Simulation summary

triclinic Hg₂CrO₅ [P1̄] / r²SCAN / volume per atom 15.3 Å^3/atom
tetragonal NpTe₂ [P4/nmm] / r²SCAN / volume per atom 30.6 Å^3/atom
KInCl2 [Cmcm] / r²SCAN+rVV10 / volume per atom 29.3 Å^3/atom
rhombohedral MgAl₆C₃O₄ [R3] / r²SCAN / volume per atom 11.2 Å^3/atom
LaSm3Bi8O18 [P1] / r²SCAN / volume per atom 16.3 Å^3/atom
trigonal CsAlW₂O₈ [P3̄m1] / r²SCAN / volume per atom 18.3 Å^3/atom
rhombohedral In₂Hf₂Nb₂N₃ [R3̄m] / r²SCAN / volume per atom 14.9 Å^3/atom
rhombohedral Sr₃YScO₆ [R3̄c] / r²SCAN / volume per atom 14.9 Å^3/atom